DFT results

| Crystal | System | Method | Energy relative to the C2/m (form 1) phase [meV/atom] |
|---|---|---|---|
| α-bismuth monoiodide | C2/m starting geometry (form 2) | PBE+D3(BJ) | 0.020 |